1. MgSc2Al9 intermetallic (space group P4/mmm, No. 123), neutral Al on the Sc site, 48-atom cell: r2SCAN meta-GGA mean radial shift ⟨Δr⟩ of the defect's first neighbours (negative if inward) -0.050 Å, maximum host-atom displacement 0.067 Å
2. calcium titanium vanadium oxide (Ca2TiVO6) (space group C2/m, No. 12), neutral Ti vacancy, 40-atom cell: r2SCAN meta-GGA mean radial shift ⟨Δr⟩ of the defect's first neighbours (negative if inward) 0.181 Å, maximum host-atom displacement 0.371 Å
3. zinc indium iron oxide (Zn3InFeO6) (space group R3m, No. 160), neutral O vacancy (site 4 of 6), 33-atom cell: DFT (PBEsol) (remark: not the ground state) mean radial shift ⟨Δr⟩ of the defect's first neighbours (negative if inward) -0.183 Å, maximum host-atom displacement 0.201 Å
4. titanium vanadium tungsten silicide (TiV2WSi8) (space group P2, No. 3), neutral vanadium vacancy (10-fold site), 36-atom cell: r2SCAN meta-GGA mean radial shift ⟨Δr⟩ of the defect's first neighbours (negative if inward) -0.027 Å, maximum host-atom displacement 0.126 Å
5. Ta3Mo2 (space group P4/mmm), neutral Mo vacancy (site 1 of 2), 40-atom cell: r2SCAN meta-GGA mean radial shift ⟨Δr⟩ of the defect's first neighbours (negative if inward) -0.018 Å, maximum host-atom displacement 0.029 Å
6. CrIrPt2 intermetallic (space group P4/mmm, No. 123), neutral Ir on the Cr site, 32-atom cell: DFT (PBEsol) mean radial shift ⟨Δr⟩ of the defect's first neighbours (negative if inward) 0.021 Å, maximum host-atom displacement 0.023 Å
7. Ge5S2Se2Te (space group Cm), neutral Ge vacancy (next to 4 S, 1 Se and 1 Te), 30-atom cell: DFT (PBEsol) mean radial shift ⟨Δr⟩ of the defect's first neighbours (negative if inward) 0.075 Å, maximum host-atom displacement 0.357 Å
8. barium iron bismuth oxide (Ba3Fe2BiO9) (space group P-3m1, No. 164), neutral Bi on the Fe site, 30-atom cell: r2SCAN meta-GGA mean radial shift ⟨Δr⟩ of the defect's first neighbours (negative if inward) 0.080 Å, maximum host-atom displacement 0.164 Å
9. Co3Pt13 intermetallic (space group Amm2, No. 38), neutral Co vacancy (next to 2 Co and 10 Pt), 32-atom cell: r2SCAN meta-GGA mean radial shift ⟨Δr⟩ of the defect's first neighbours (negative if inward) 0.001 Å, maximum host-atom displacement 0.119 Å
10. Sc4Ag2ZnAl (space group R-3m), neutral Ag-on-Sc antisite (14-fold site), 32-atom cell: r2SCAN meta-GGA mean radial shift ⟨Δr⟩ of the defect's first neighbours (negative if inward) -0.030 Å, maximum host-atom displacement 0.324 Å
11. Fe6BSi2 (space group P31m, No. 157), neutral Fe vacancy (13-fold site), 27-atom cell: r2SCAN meta-GGA mean radial shift ⟨Δr⟩ of the defect's first neighbours (negative if inward) -0.039 Å, maximum host-atom displacement 0.108 Å
12. MgCu2In intermetallic (space group P6_3/mmc, No. 194), neutral Cu vacancy, 32-atom cell: r2SCAN meta-GGA mean radial shift ⟨Δr⟩ of the defect's first neighbours (negative if inward) -0.001 Å, maximum host-atom displacement 0.147 Å